Crystal  Space group  Theory  Modulus of rigidity (G) [GPa]  Modulus of elasticity in tension [GPa]
intermetallic Rb2MgAu9  Pmm2  r2SCAN  21  59
Ba2SmSbO6  Fm-3m  r2SCAN  77  196